Simulation summary

crystal; symmetry; system; functional; remark; E − E(C2/m order, 44% unlike pairs) [meV/atom]
scandium indium nitride Sc2InN3; C2/m; C2/m order with 50% unlike pairs; PW91; doubtful: it includes the strain energy of another functional's geometry; 5.197
TaNbW2; C2/c; -; WC; doubtful: it includes the strain energy of another functional's geometry; -0.788
Zr2TiN3; C2/m; -; PET-OMat-S (machine-learned potential); -; -5.040
Zr3CN2; C2/m; C2/m order with 50% unlike pairs; SevenNet-l3i5 (machine-learned potential); -; 1.209